Computed values

(0 1 0) IrWO5 surface in Amm2, 5.9 Å thick film | PBE | electronic DOS in a window of about ±0.2 eV centered on the Fermi energy 0.405 states/eV per atom
Mo3Fe3N in Fd-3m, neutral Mo interstitial, 28-atom cell, from the pure elements | r2SCAN+rVV10 (remark: not the ground state; doubtful: it includes the strain energy of another functional's geometry) | ΔEf 5.30 eV
(0 1 0) CoPt2Ni2 surface in Imm2, 5.4 Å thick film | r2SCAN | electron work function 5.07 eV
Cu3SbSe4 in I-42m, (100) surface, 8.4 Å film | PBEsol | specific surface energy 0.62 J/m²
chalcopyrite AgAlTe2, germanium atom occupying an aluminum lattice site, 1 out of 10 | r2SCAN | net magnetic moment of the simulation cell (spin only) 0.992 Bohr magnetons | maximum site-projected spin moment 0.113 Bohr magnetons
K2NiF4-type Rb2MgF4 in I4/mmm, Au substituting for Mg, 1 in 5 | PBEsol | net magnetic moment of the simulation cell (spin only) 1 Bohr magnetons | maximum site-projected spin moment 0.513 Bohr magnetons
TaP in P-6m2 | PBEsol | volume per atom 15.5 Å³ per atom
CrOCl, two-dimensional crystal | RPBE+U | maximum site-projected spin moment 3.074 Bohr magnetons
SrPd2Ge2 in I4/mmm, Au substituting for Pd, 1 in 10 | vdW-DF-cx (remark: doubtful: it includes the strain energy of another functional's geometry) | substitution energy E_sub 0.54 eV
B3As2Sb in Imm2, germanium atom occupying an arsenic lattice site, 1 out of 10 | MACE-MPA-0 (machine-learned potential) | substitution energy E_sub 0.70 eV
ZnTe in P6_222 | AM05+U | computed maximum bandgap in the neighbourhood of the Fermi energy 0.666 eV | computed energy gap between occupied and unoccupied states 0.666 eV; vs experiment: ZnTe (cubic, F-43m): band gap = 2.2 eV (298 K)
TiSiO4 in P2, chlorine atom occupying an oxygen lattice site (site 2 of 6), 1 out of 24 | r2SCAN | net magnetic moment of the simulation cell (spin only) 1 Bohr magnetons | maximum site-projected spin moment 0.278 Bohr magnetons
Ga3AlN3P in Cm, (010) surface, 5.0 Å film | PET-MAD-S 1.6 (machine-learned potential) | specific surface energy 1.15 J/m²
BaCaH4Ge2O8 in I-4 | LAK | electron band mass 0.41 m₀
Zr2Fe in I4/mcm, Al substituting for Fe, 1 in 8 | LDA | electronic DOS in a window of about ±0.4 eV centered on the Fermi energy 1.117 states/eV per atom
Pd4AgCuIn2 in Pm | AM05 | computed band gap 0.00 eV
Sn3SeS2O3, two-dimensional crystal | HSE03 | computed band gap 2.51 eV
W2MoS5Se in Cm, two-dimensional crystal, 1L nanosheet | rev-vdW-DF2 (remark: doubtful) | CBM depth below vacuum 4.14 eV
ZrN in I4/mmm, neutral nitrogen interstitial, Zr-rich chemical potentials, 32 atoms per supercell, biaxial ε∥ = -0.75% in (001) | PBE | ΔEf 6.76 eV
CdCl2 in R-3m, two-dimensional crystal, N = 2 layers | HSE06@PBE | CBM depth below vacuum 3.82 eV
In2SbBi in P4mm, neutral bismuth antisite on the indium site, pure-element reservoirs, 32-atom supercell | vdW-DF-C09 (remark: doubtful: it includes the strain energy of another functional's geometry) | ΔEf 0.49 eV
CaF2-type NiSi2, neutral vacant silicon site, supercell of 24 atoms, under silicon-rich conditions | r2SCAN | ΔEf 0.59 eV
Ti2Nb2CN3 in I4/mmm | PBE | electronic DOS in a window of about ±0.4 eV centered on the Fermi energy 0.419 states/eV per atom
Bi2Se3, two-dimensional crystal, at an in-plane biaxial strain of +1% | PBE | lattice parameter a 4.221 Å | thickness excluding van der Waals radii 6.973 Å